First-principles data

Pb2ZrMoO6 (space group C2) by r2SCAN+U -> bulk modulus 126 GPa
orthorhombic Nb8Fe7IrSb8 (space group Imm2, orthorhombic) by r²SCAN -> bulk modulus 149 GPa
monoclinic MgCdGe2As2P2 (space group C2, monoclinic) by r2SCAN+rVV10 -> bulk modulus 68 GPa
Si3O4N2H2 (space group I-42m) by r²SCAN -> bulk modulus 25 GPa
Hf4Mo3Mn5 (space group P-6m2) by r²SCAN -> bulk modulus 124 GPa
orthorhombic platinum monogermanide by PBEsol -> bulk modulus 168 GPa
orthorhombic CsRb2AuPb2Sn2 (space group Pmmn, orthorhombic) by r2SCAN+rVV10 -> bulk modulus 17 GPa
tetragonal yttrium oxyselenide (space group I4/mmm, tetragonal) by r2SCAN+rVV10 -> bulk modulus 93 GPa
tetragonal Mn5Pt2S12 (space group I4_1/amd, tetragonal) by r²SCAN -> bulk modulus 57 GPa
tetragonal MgCd3S4 (space group I-42m, tetragonal) by r²SCAN -> bulk modulus 60 GPa
tetragonal CaCrSb (space group P4/nmm, tetragonal) by r2SCAN+rVV10 -> bulk modulus 55 GPa
orthorhombic Ti3Ru2Ir3Si2O20 (space group Cmmm, orthorhombic) by r2SCAN+U -> bulk modulus 276 GPa